Simulation summary

WC-gated 2 nm HfO$_{2}$ on 0.4 nm SiO$_{2}$ IL (Sc ×1 in cap plane, N ×3 in O plane) by VASP (PBE) => transistor threshold voltage V$_{TH}$ 0.338 V, log₁₀ of the gate dielectric leakage -3.18 A/cm², areal carrier density in the channel 6.98 10¹²/cm², effective work function φ$_{eff}$ 4.53 eV